Within r²SCAN, a Si dangling bond (backed by three O) with added H near the interface of SiO2 on Si(110) (4.3 Å into the amorphous SiO2 from interface 2) (remark: one site in one model; shallow levels aren't counted; a lower structure may be missing) is found to have a defect charge stable across the Si bandgap of 0.00 e.